{"compound": "In3AlAs4", "space_group": "P-43m", "system": "substitutional Ca impurity at the Al site, alloy with an ordered atomic arrangement", "method": "DD-RSH-CAM", "remark": "spin-orbit coupling matters here, and is left out; may be too deep; not converged with the cell's size; this method missed its lab check", "charge-state transition level (0/−) referenced to the VBM [eV]": 0.04, "charge-state transition level (0/−) under the CBM [eV]": 1.11}
{"compound": "YAG (Y3Al5O12)", "space_group": "Ia-3d", "system": "substitutional Ce impurity at the Y site", "experimental value": "Y3Al5O12 (garnet, Ia-3d): defect level above the valence band 2.4 eV (for Ce, deep donor (0/+), Ce3+/Ce4+, on Y site, photoconductivity onset)", "method": "HSE06", "remark": "less sure for a partly filled d or f shell; the host's gap may be too narrow; not checked against measurements", "charge-state transition level (+/0) referenced to the VBM [eV]": 3.06, "charge-state transition level (+/0) under the CBM [eV]": 3.22}
{"compound": "β-Si3N4", "space_group": "P63/m", "system": "C on Si's site, net spin 1 μB at charge -1 and 0 μB at charge -2", "method": "HSE06", "remark": "one charge is never the lowest (negative U)", "charge-state transition level (−/2−) referenced to the VBM [eV]": 4.19, "charge-state transition level (−/2−) under the CBM [eV]": 1.58}
{"compound": "low quartz (SiO2)", "system": "complex of a substitutional C impurity at the O site and a vacancy on the O sublattice, total spin moment of 1 μB in the -1 charge state and 0 μB in the -2 charge state", "method": "DD-r2SCAN", "charge-state transition level (−/2−) referenced to the VBM [eV]": 8.22, "charge-state transition level (−/2−) under the CBM [eV]": 2.36}